LaNi2Ga (space group P63/mmc), (10-10) surface, 10.8 Å film | hybrid DFT (HSE06) (remark: doubtful: it includes the strain energy of another functional's geometry) | surface energy σ 1.6 J/m2
AlB2-type magnesium diboride (space group P6/mmm, #191), Sn_Mg, on 1 of 24 sublattice sites | DFT (r2SCAN) | density of electronic states g(E) within roughly 0.4 eV on either side of the Fermi level 0.208 states/eV per atom
Ba2LaTaO6 (space group R-3, #148), Y_Ta, on 1 of 4 sublattice sites | DFT (r2SCAN) | a-axis lattice constant 6.195 Å | unit-cell parameter c 14.92 Å | mean distance between the dopant and its 6 nearest neighbours 2.210 Å | ΔV/V (per-atom volumes) 2.083 %
CaY3Zr2N6 (space group C2/m, #12) | hybrid DFT (HSE06) (remark: doubtful: it includes the strain energy of another functional's geometry) | formation energy -1.7 eV atom⁻¹
Fe3Co3Ga2 (space group Pmmm, #47) | DFT-PBEsol | density of electronic states g(E) within roughly 0.4 eV on either side of the Fermi level 0.775 states/eV per atom | degree of spin polarisation around EF -15.58 % | Voigt–Reuss–Hill shear modulus 76.68 GPa | E_VRH 203.6 GPa | maximum site-projected spin moment 2.659 Bohr magnetons | Hill-averaged Poisson ratio 0.327
Mn2CoAl2B2 (space group Cmmm, #65) | DFT-PBEsol | a-axis lattice constant 2.850 Å | b-axis length 16.66 Å | unit-cell parameter c 2.815 Å
Cd4HgS3Te2 (space group Cm), Sb substituting for Te (site 1 of 2), 1 in 6 | vdW-DF | calculated energy of the lowest unoccupied state relative to the highest occupied state 0.000 eV
Y2ScN3 (space group Immm, #71) | MACE-MPA-0 (machine-learned potential) | volume 14 Å^3/atom